Q: What does RPBE//rev-vdW-DF2 give for the reaction Ni(tmeda)Cl2* + Si* → Ni(tmeda)Cl* + SiCl* on Si-terminated NiSi2(111) (tmeda: tetramethylethylenediamine) (remark: this method puts whole depositions too far uphill)?
A: The Δ<sub>r</sub>E for separately adsorbed species is -0.86 eV.

Task: estimate the optB88-vdW//rev-vdW-DF2 result for the splitting of Al(CH<sub>3</sub>)ClF* into AlClF* and CH<sub>3</sub>* on the RuAl(100) surface with aluminum as the outermost layer (remark: this method puts whole depositions too far uphill).
Answer: Δ<sub>r</sub>E for separately adsorbed species 0.69 eV

Task: estimate the r2SCAN+rVV10 result for the reaction N-H* + N-AlEt2* → (N)2AlEt* + C2H6 (later ligand exchange; following N-H* + AlEt3 → N-AlEt2* + C2H6; the grafted Al is bonded to one N and one NH2 of the surface) on AlN(10-10) with adsorbed NH<sub>2</sub> (one per top Al) and H (one per top N) (in-plane supercell area 0.93 nm²) (remark: not checked against measurements).
Answer: reaction energy to the separated products 0.75 eV, reaction energy to infinitely separated products (best site among those sampled) 0.18 eV, reaction energy to the adsorbed products, before desorption 0.50 eV and energy required to desorb the gaseous product 0.25 eV

Task: estimate the optB88-vdW//r2SCAN+rVV10 result for the reaction O-[C3H9Si]* + AlMe2(OiPr) → O-AlMe(OiPr)* + [C3H9Si]Me (AlMe2(OiPr) = isopropoxodimethylaluminium) at a full inhibitor layer of (dimethylamino)trimethylsilane (bound by SiMe3(NMe2) + H* → SiC3H9* + C2H7N; 2.7 per nm²), less one molecule per cell, on a-Al<sub>2</sub>O<sub>3</sub> slab with 7.2 surface OH per nm² (in-plane cell area 1.11 nm²) (remark: not checked against measurements; one patch of a glass that a learned potential made; the slab has a lower form).
Answer: reaction energy with the products still adsorbed, referenced to the separated reactants -1.32 eV and reaction energy from the separated reactants to the separated products -0.66 eV

Q: What does rev-vdW-DF2//r2SCAN+rVV10 give for the reaction AcOH → C2H3O2* + H* (by C-H scission; AcOH = acetic acid) on W(110) (clean surface) (in-plane cell area 1.13 nm²) (remark: not checked against measurements)?
A: The annealed-surface reaction energy, separated reactants to adsorbed products is -1.84 eV.

Q: What does rev-vdW-DF2 give for the reaction Ir(C<sub>2</sub>H<sub>5</sub>)(CO)<sub>3</sub>* + H* → Ir(CO)<sub>3</sub>* + C<sub>2</sub>H<sub>6</sub>* on the Ir(111) surface (remark: this method puts whole depositions too far uphill; a ligand is bound by another atom than usual)?
A: The Δ<sub>r</sub>E for separately adsorbed species is 0.17 eV.

Task: estimate the RPBE//rev-vdW-DF2 result for NBN(ads) → BN(ads) + N(ads) on the Mo(321) surface (remark: not checked against measurements).
Answer: Δ<sub>r</sub>E for separately adsorbed species -0.10 eV

Q: What does optB88-vdW//r2SCAN+rVV10 give for the reaction Ru(tmm)(CO)3 → Ru(tmm)(CO)2* + CO* (Ru(tmm)(CO)3 = tricarbonyl(trimethylenemethane)ruthenium) at a full inhibitor layer of butylphosphonic acid (bound by BuPO3H2 → PC4H10O3* + H*; 3.8 per nm²), less one molecule per cell, on clean (001) surface of C54-TiSi<sub>2</sub> (in-plane cell area 1.57 nm²) (remark: not checked against measurements; a surface atom is drawn up, over an unknown barrier; the slab has a lower form)?
A: The reaction energy with the products still adsorbed, referenced to the separated reactants is -0.12 eV.

Task: estimate the RPBE//r2SCAN+rVV10 result for the etch step (*Ge)GeH3 + H(g) → *Ge• + GeH4(g) (H• breaking the last Ge-Ge back bond; once the site has reacted with 2 H2) on Si0.5Ge0.5(100)-(2×1), with one H on each dimer atom (1.22 nm² cell) (remark: not checked against measurements; its electronic state is in doubt; one random arrangement of the alloy).
Answer: reaction energy with products still adsorbed, relative to the separated reactants -1.83 eV and E<sub>des</sub>(product) -0.18 eV

Q: What does optB88-vdW//rev-vdW-DF2 give for the dissociation of MoO<sub>2</sub>Cl* into MoO<sub>2</sub>* and Cl* on Si-terminated hexagonal MoSi<sub>2</sub>(10-11) (remark: this method puts whole depositions too far uphill)?
A: The Δ<sub>r</sub>E for separately adsorbed species is -0.13 eV.

Task: estimate the optB88-vdW//rev-vdW-DF2 result for cleavage of fluorine from surface-bound MoF<sub>5</sub>, with MoF<sub>4</sub> and F both staying adsorbed, on Mo<sub>3</sub>Si(110) terminated by silicon (remark: this method puts whole depositions too far uphill; a bond is so stretched that an adsorbate may be little more than its pieces).
Answer: Δ<sub>r</sub>E for separately adsorbed species -0.73 eV

Q: What does rev-vdW-DF2 give for the reaction CH3C* → CH2C* + H* on Ru(10-11) (remark: not checked against measurements)?
A: The Δ<sub>r</sub>E for separately adsorbed species is 0.04 eV.